Calculated properties

WC run on La5YSnSiC2 (space group Immm) finished: calculated energy gap = 0.00 eV
HSE06 hybrid DFT run on ZnRb2GeS4 (space group I-42m), at the lattice parameters of Rb2ZnGeSe4 finished: calculated energy gap = 3.51 eV
HSE06 hybrid DFT run on BiGaMg2O6 (space group R3), under biaxial strain of -1.5% in the (10-10) plane finished: calculated energy gap = 2.95 eV
CAM-B3LYP run on IrRbS2 (space group R-3m) finished: calculated energy gap = 5.27 eV
DFT (PBEsol) run on Zr2Lu3YP6 (space group Amm2), (010) in-plane biaxial strain of +1.5%, no out-of-plane cell relaxation finished: calculated energy gap = 0.00 eV
HSE06 hybrid DFT run on LaLi3Sb2 (space group P-3m1) finished: calculated energy gap = 0.39 eV
rVV10 run on Al3Ga2N3P2 (space group R3m), P = 7.5 GPa finished: calculated energy gap = 0.00 eV
HSE06 hybrid DFT run on NiRh2ZnC (space group P4/mmm) finished: calculated energy gap = 0.00 eV
MN15 run on SnCuRhTi (space group F-43m) finished: calculated energy gap = 1.60 eV
r2SCAN meta-GGA run on AlCuCaSr (space group Cm) finished: calculated energy gap = 0.00 eV
DFT-LDA run on zinc-blende CdS, under +1.5% shear between [110] and [001] finished: calculated energy gap = 0.76 eV; vs experiment: unstrained CdS (sphalerite, F-43m): band gap 2.42 eV (298 K)
r2SCAN meta-GGA run on InPtNb3Hf (space group P1) finished: calculated energy gap = 0.00 eV
DFT (PBEsol) run on InAgLiCl3 (space group Imm2) finished: calculated energy gap = 2.24 eV
DFT (PBEsol) run on TiSc4O8 (space group C2/m) finished: calculated energy gap = 2.82 eV
evGW0@PBEsol run on GaAlCaTe4 (space group Ama2) finished: calculated energy gap = 1.72 eV
DSH run on ordered Hg0.5Zn0.5Se0.5S0.5 (space group Cc), +2.4% [010] uniaxial strain, lateral dimensions fixed finished: calculated energy gap = 1.41 eV